Calculated properties

wurtzite CdS, neutral vacancy on the S sublattice, 36-atom host supercell / PBEsol / average outward displacement of the defect's nearest neighbors: -0.284 angstrom / max. displacement of host atoms: 0.631 angstrom
Na<sub>2</sub>Mn<sub>2</sub>AsSb [P4mm], neutral vacancy on the Sb sublattice, 24-atom host supercell / PBEsol / average outward displacement of the defect's nearest neighbors: -0.235 angstrom / max. displacement of host atoms: 0.259 angstrom
Nb3AlC2 [P63/mmc], neutral Nb vacancy (3-fold site), 48-atom cell / PBEsol / average outward displacement of the defect's nearest neighbors: -0.013 angstrom / max. displacement of host atoms: 0.091 angstrom
dyscrasite (Ag<sub>3</sub>Sb) [Pmm2], neutral vacancy on the Ag sublattice (site 3 of 3), 32-atom host supercell / PBE / average outward displacement of the defect's nearest neighbors: -0.018 angstrom / max. displacement of host atoms: 0.165 angstrom
ScInN2 [R-3m], neutral Sc vacancy, under +2% of biaxial strain in the (0001) plane ({111} on the underlying cubic axes), 28-atom cell / PBE / average outward displacement of the defect's nearest neighbors: 0.198 angstrom / max. displacement of host atoms: 0.200 angstrom
Mg<sub>5</sub>Hg<sub>3</sub> [P6<sub>3</sub>/mcm], neutral Hg on the Mg site (5-fold site), 32-atom host supercell / r2SCAN / average outward displacement of the defect's nearest neighbors: -0.048 angstrom / max. displacement of host atoms: 0.141 angstrom
RhPtCo<sub>3</sub>Al<sub>10</sub> [Pm], neutral Pt on the Co site (next to 8 Al, 1 Co and 1 Rh), 30-atom host supercell / PBEsol / average outward displacement of the defect's nearest neighbors: 0.067 angstrom / max. displacement of host atoms: 0.111 angstrom
SnZnSSe [R3m], neutral Se on the S site, 28-atom host supercell / rev-vdW-DF2 / average outward displacement of the defect's nearest neighbors: 0.075 angstrom / max. displacement of host atoms: 0.088 angstrom
WO3 [P4/nmm], neutral W vacancy, 32-atom cell / PBE / average outward displacement of the defect's nearest neighbors: 0.062 angstrom / max. displacement of host atoms: 0.313 angstrom
InGaS2 [P-6m2], neutral S vacancy (next to 3 In), 32-atom cell / PBE+D3(BJ) / average outward displacement of the defect's nearest neighbors: -0.230 angstrom / max. displacement of host atoms: 0.233 angstrom
chalcopyrite BeSiAs<sub>2</sub>, neutral Si on the Be site, 32-atom host supercell / r2SCAN / average outward displacement of the defect's nearest neighbors: 0.110 angstrom / max. displacement of host atoms: 0.113 angstrom
Pd<sub>2</sub>SbHg [Fm-3m], neutral Pd on the Hg site, 32-atom host supercell / LDA / average outward displacement of the defect's nearest neighbors: -0.042 angstrom / max. displacement of host atoms: 0.090 angstrom